Computed values

r2SCAN run on vanadium phosphide VP4 (C2/c) finished: stiffness matrix element C46 = -16.9 GPa
r2SCAN+rVV10 run on tin vanadium telluride SnVTe4 (C2/m) finished: stiffness matrix element C25 = -0.7 GPa
r2SCAN run on Sr-Ag-Ga compound Sr2Ag7Ga (P-4m2) finished: stiffness matrix element C44 = 5.0 GPa
r2SCAN run on Ca2Rh3IrSb4 (P-4m2) finished: stiffness matrix element C66 = 12.4 GPa
r2SCAN+rVV10 run on lanthanum gold arsenide La3Au2As4 (C2/m) finished: stiffness matrix element C44 = 34.6 GPa
r2SCAN+rVV10 run on (O2)RhF6 (P-1) finished: stiffness matrix element C46 = -0.3 GPa, stiffness matrix element C56 = 1.2 GPa
r2SCAN+rVV10 run on indium telluride InTe2 (C2/m) finished: stiffness matrix element C15 = 2.5 GPa, stiffness matrix element C35 = 1.3 GPa
r2SCAN run on Ba-Mg-Zn-Al compound Ba2MgZn4Al3 (P-4m2) finished: stiffness matrix element C12 = 11.2 GPa
r2SCAN run on Mo-Co-Ni compound MoCo2Ni (I4/mmm) finished: stiffness matrix element C11 = 411 GPa, stiffness matrix element C12 = 68.8 GPa, stiffness matrix element C13 = 193 GPa, stiffness matrix element C33 = 265 GPa, stiffness matrix element C44 = 157 GPa, stiffness matrix element C66 = 22.2 GPa
r2SCAN run on Ti2FeNiIr2Al2 (P-4m2) finished: stiffness matrix element C66 = 32.0 GPa
r2SCAN run on V5Co (Cmmm) finished: stiffness matrix element C55 = 44.3 GPa
r2SCAN run on SrCuAuGe2 (I-4m2) finished: stiffness matrix element C12 = 28.7 GPa, stiffness matrix element C44 = 24.4 GPa
r2SCAN run on V9Mo2 (C2/m) finished: stiffness matrix element C15 = 20.4 GPa, stiffness matrix element C25 = -30.4 GPa
r2SCAN run on strontium gold germanide Sr2Au6Ge3 (P-62m) finished: stiffness matrix element C44 = 5.0 GPa
r2SCAN run on Nb-W-Mn compound Nb5W4Mn (P4/mmm) finished: stiffness matrix element C44 = 44.6 GPa
r2SCAN run on Sr2Zn3Ga5 (P-4m2) finished: stiffness matrix element C44 = 21.0 GPa
r2SCAN run on Ba-In-Ga-Al compound Ba2In4GaAl3 (P-4m2) finished: stiffness matrix element C44 = 20.1 GPa
r2SCAN run on Ca-Co-Ir compound Ca2CoIr3 (R-3m) finished: stiffness matrix element C44 = 53.5 GPa, stiffness matrix element C14 = 16.1 GPa
r2SCAN+U+rVV10 run on Ni(CO3)(O2) (P1) finished: stiffness matrix element C45 = -1.0 GPa, stiffness matrix element C46 = 4.0 GPa, stiffness matrix element C56 = -1.0 GPa
r2SCAN run on Ba-Y-Mg compound BaY2Mg9 (R-3m) finished: stiffness matrix element C11 = 65.1 GPa, stiffness matrix element C12 = 21.3 GPa, stiffness matrix element C13 = 19.7 GPa, stiffness matrix element C33 = 72.3 GPa, stiffness matrix element C44 = 23.8 GPa, stiffness matrix element C14 = 2.7 GPa
r2SCAN run on V-Ni-Zn compound VNi2Zn (Fm-3m) (remark: elastically unstable) finished: stiffness matrix element C11 = 188 GPa, stiffness matrix element C12 = 194 GPa, stiffness matrix element C44 = 124 GPa
r2SCAN run on palladium gold oxide PdAuO2 (P63/mmc) finished: stiffness matrix element C11 = 167 GPa, stiffness matrix element C44 = 20.1 GPa
r2SCAN run on La-Pd-Cu-Ga compound La2PdCu4Ga3 (P-4m2) finished: stiffness matrix element C44 = 19.3 GPa
r2SCAN run on barium zinc silicide Ba4Zn3Si5 (P-6m2) finished: stiffness matrix element C12 = 33.3 GPa